Simulation summary

1. Li6Rh4Pt8Ge3Si3 [C2/m], (100) surface: r2SCAN adsorption energy of whole CO2 in r2SCAN -0.62 eV
2. MnNi3Sn2 [P-3m1], (11-20) surface: r2SCAN adsorption energy of whole CO2 in r2SCAN -0.15 eV
3. In2Te [P-3m1], (01-11) surface: r2SCAN adsorption energy of whole CO2 in r2SCAN -0.12 eV
4. Pd16B3 [C2/c], (001) surface: r2SCAN adsorption energy of whole CO2 in r2SCAN -0.22 eV
5. LiPt2Al [Fm-3m], (110) surface: r2SCAN adsorption energy of whole CO2 in r2SCAN -0.78 eV
6. MgNi8In3N2 [P2/m], (001) surface: r2SCAN adsorption energy of whole CO2 in r2SCAN -0.72 eV
7. Hf3As3Te [I-43m], (100) surface: r2SCAN adsorption energy of whole CO2 in r2SCAN -0.33 eV
8. Zr3ON3 [I-43m], (100) surface: r2SCAN adsorption energy of whole CO2 in r2SCAN -1.76 eV